First-principles data

We ran GGA-PBEsol on ordered Ga1.5Al0.5O3 [No. 8] (+2.25% shear strain between [100] and [010]) and found that its strain energy is 1.591 meV per atom and its shearing stress is 2.227 GPa. We ran GGA-PBEsol on WSiC2 [No. 122] and found that its cell volume per atom is 12 Å3/atom. When CuSrH3 [No. 221] is calculated with PET-OMat-S (machine-learned potential) (remark: without LO-TO splitting), the highest optical phonon frequency at Γ is 976 cm⁻¹. When MgAuP [No. 62] is calculated with GGA-PBE (remark: without LO-TO splitting), the highest optical phonon frequency at Γ is 323 cm⁻¹. When ordered Ge0.25Si0.75O2 [No. 12] is calculated with r²SCAN, the hole conductivity effective mass (directional harmonic mean) is 1.244 m₀. We ran rev-vdW-DF2 on Ag4Ga4SSe7 [P3m1] (at 2 GPa) and found that its electronic DOS in a window of about ±0.4 eV centered on the Fermi energy is 0.523 states/eV per atom. When KInHf2Se6 [Amm2] is calculated with GGA-PBEsol, the cell volume per atom is 28 Å3/atom. We ran GGA-PBEsol on NbWCN [Pmm2] (+4.5% shear strain between [010] and [001]) and found that its electronic DOS in a window of about ±0.2 eV centered on the Fermi energy is 0.115 states/eV per atom. We ran PW91 on PtSi [P213] and found that its electronic DOS in a window of about ±0.2 eV centered on the Fermi energy is 0.255 states/eV per atom. When GeSnBr2I2 [R3m] (+2.4% uniaxial strain along [1-100], other dimensions held) is calculated with GGA-PBE, the electron effective mass m* is 0.38 m₀. We ran GGA-PBEsol on ScGa3O6 [No. 8] (+1% biaxial strain in the (001) plane) and found that its electron effective mass m* is 0.29 m₀. When Sr6PbSnO2 [No. 123] (-1% uniaxial strain along [100]) is calculated with DFT-LDA, the cell volume per atom is 26 Å3/atom.